Calculated properties

According to PBE0@PBE, AlSb (F-43m, no. 216) (+0.8% equibiaxial strain in (001)) has a calculated minimum direct band gap of 2.751 eV. As measured, unstrained AlSb (zincblende, F-43m) has a smallest direct gap of 2.39 eV (at zone centre, extrapolated to 0 K).
At the PBE0 level, Sr2TiSnO6 (I4/m, no. 87) shows a calculated minimum direct band gap of 5.361 eV.
According to DFT-HSE06, Sc2Ge2Te5 (P-3m1, no. 164) (+1.6% biaxial strain in (0001), no Poisson relaxation) has a calculated minimum direct band gap of 1.114 eV.
At the RPBE level, phenacite-type Ge3N4 shows a calculated minimum direct band gap of 1.946 eV.
According to DFT-PBE, Cd2SSe (P3m1, no. 156) (+2.4% biaxial strain in (10-10), no Poisson relaxation) has a calculated minimum direct band gap of 0.470 eV.
According to HSEsol, BaSrHf2O6 (P4/mmm) (at 10 GPa) has a calculated minimum direct band gap of 5.423 eV.
According to PBE0, zinc-blende CdTe (F-43m) (-1% biaxial strain in the (001) plane) has a calculated minimum direct band gap of 2.064 eV. In experiments on unstrained CdTe (zinc blende, F-43m), the band gap is 1.5 eV.
At the PBE0@PBE level, Mg2ZnO3 (Immm, no. 71) shows a calculated minimum direct band gap of 5.964 eV.
At the PBE0@PBE level, SbPF10 (P-1, no. 2) (with the lattice vectors of BiPF10) shows a calculated minimum direct band gap of 7.242 eV.
According to WC, Ba2HfPbO6 (P4/mmm, no. 123) (at 2.5 GPa) has a calculated minimum direct band gap of 0.955 eV.
At the PBE+D3(BJ) level, LiSbO2 (P3m1) shows a calculated minimum direct band gap of 1.709 eV.
According to DFT-PBEsol, SrCaZr2O6 (P4mm, no. 99) has a calculated minimum direct band gap of 3.535 eV.